{"formula": "MoCrRu₄ZnAl", "sg": "P4/mmm", "xc": "PBEsol", "maximum atomic magnetic moment μ_max [Bohr magnetons]": 1.35, "saturation magnetization [T]": 0.00, "modulus of the electron spin polarization P(EF) [%]": 0.00, "energy of the lowest non-ferromagnetic order relative to the ferromagnetic state [meV per magnetic atom]": -12}
{"formula": "vanadium copper phosphide VCu₃P₂", "sg": "C2/m", "xc": "r²SCAN+rVV10", "remark": "the magnetic order is undecided", "maximum atomic magnetic moment μ_max [Bohr magnetons]": 0.49, "saturation magnetization [T]": 0.01, "modulus of the electron spin polarization P(EF) [%]": 1, "energy of the lowest non-ferromagnetic order relative to the ferromagnetic state [meV per magnetic atom]": 0.0}
{"formula": "MnFeGa2Rh4O12", "sg": "P-6m2", "xc": "HSE06", "maximum atomic magnetic moment μ_max [Bohr magnetons]": 3.75, "saturation magnetization [T]": 0.00}
{"formula": "magnesium iron phosphide MgFe₄P₂", "sg": "Pnnm", "xc": "r²SCAN", "maximum atomic magnetic moment μ_max [Bohr magnetons]": 2.23, "saturation magnetization [T]": 0.00, "modulus of the electron spin polarization P(EF) [%]": 0.00, "energy of the lowest non-ferromagnetic order relative to the ferromagnetic state [meV per magnetic atom]": -26}
{"formula": "Ti-Co-Ga compound TiCo₆Ga", "sg": "Fm-3m", "xc": "PBEsol", "maximum atomic magnetic moment μ_max [Bohr magnetons]": 1.18, "saturation magnetization [T]": 0.84, "modulus of the electron spin polarization P(EF) [%]": 80, "energy of the lowest non-ferromagnetic order relative to the ferromagnetic state [meV per magnetic atom]": 24}
{"formula": "manganese nickel silicide Mn₅NiSi₆", "sg": "P3", "xc": "r²SCAN", "maximum atomic magnetic moment μ_max [Bohr magnetons]": 2.30, "saturation magnetization [T]": 0.76, "modulus of the electron spin polarization P(EF) [%]": 75, "energy of the lowest non-ferromagnetic order relative to the ferromagnetic state [meV per magnetic atom]": 21}
{"formula": "titanium ruthenium oxide Ti₂RuO₅", "sg": "Pmn2₁", "xc": "r²SCAN+U", "maximum atomic magnetic moment μ_max [Bohr magnetons]": 1.17, "saturation magnetization [T]": 0.01, "modulus of the electron spin polarization P(EF) [%]": 25, "energy of the lowest non-ferromagnetic order relative to the ferromagnetic state [meV per magnetic atom]": -16}
{"formula": "copper molybdenum fluoride CuMoF₅", "sg": "P-1", "xc": "r²SCAN+U", "maximum atomic magnetic moment μ_max [Bohr magnetons]": 1.69, "saturation magnetization [T]": 0.00}
{"formula": "BiNi2TiO6", "sg": "P31c", "xc": "r²SCAN+U+rVV10", "maximum atomic magnetic moment μ_max [Bohr magnetons]": 1.70, "saturation magnetization [T]": 0.00, "energy of the lowest non-ferromagnetic order relative to the ferromagnetic state [meV per magnetic atom]": -25.2}
{"formula": "NaCa₆NiGe₂O₁₂", "sg": "R32", "xc": "r²SCAN", "maximum atomic magnetic moment μ_max [Bohr magnetons]": 1.89, "saturation magnetization [T]": 0.00, "energy of the lowest non-ferromagnetic order relative to the ferromagnetic state [meV per magnetic atom]": -1.3}
{"formula": "Co2HfSnO6", "sg": "Pc", "xc": "r²SCAN+U+rVV10", "maximum atomic magnetic moment μ_max [Bohr magnetons]": 2.57, "saturation magnetization [T]": 0.00, "energy of the lowest non-ferromagnetic order relative to the ferromagnetic state [meV per magnetic atom]": -9}
{"formula": "chromium silicide Cr₄Si₃", "sg": "P2/m", "xc": "r²SCAN", "remark": "the magnetic order is undecided", "maximum atomic magnetic moment μ_max [Bohr magnetons]": 2.64, "saturation magnetization [T]": 0.00, "modulus of the electron spin polarization P(EF) [%]": 0.00, "energy of the lowest non-ferromagnetic order relative to the ferromagnetic state [meV per magnetic atom]": -29}
{"formula": "calcium iron tantalum nitride Ca₂Fe₂TaN₅", "sg": "P1", "xc": "r²SCAN", "maximum atomic magnetic moment μ_max [Bohr magnetons]": 3.24, "saturation magnetization [T]": 0.00, "energy of the lowest non-ferromagnetic order relative to the ferromagnetic state [meV per magnetic atom]": -343}
{"formula": "TiMn2SiC2", "sg": "P63/mmc", "xc": "r²SCAN", "maximum atomic magnetic moment μ_max [Bohr magnetons]": 2.00, "saturation magnetization [T]": 0.00, "modulus of the electron spin polarization P(EF) [%]": 0.00, "energy of the lowest non-ferromagnetic order relative to the ferromagnetic state [meV per magnetic atom]": -24}
{"formula": "iron scandium rhodium oxide Fe₃ScRh₂O₉", "sg": "P6₃/mcm", "xc": "r²SCAN+U", "remark": "the magnetic order is undecided", "maximum atomic magnetic moment μ_max [Bohr magnetons]": 3.78, "saturation magnetization [T]": 0.35, "energy of the lowest non-ferromagnetic order relative to the ferromagnetic state [meV per magnetic atom]": -253}
{"formula": "Mn₃SiB", "sg": "Pm-3m", "xc": "r²SCAN", "maximum atomic magnetic moment μ_max [Bohr magnetons]": 3.00, "saturation magnetization [T]": 1.75, "modulus of the electron spin polarization P(EF) [%]": 13, "energy of the lowest non-ferromagnetic order relative to the ferromagnetic state [meV per magnetic atom]": 51.7}